First-principles data

formula	case	functional	Te 5p share of the orbital emptied by vertical ionization [%]	root-mean-square radius of the orbital emptied by vertical ionization [Å]
gaseous TeMe(NHtBu)	name: (tert-butylamido)(methyl)tellurium	ωB97M-V//ωB97X-D3(BJ)	92	1.7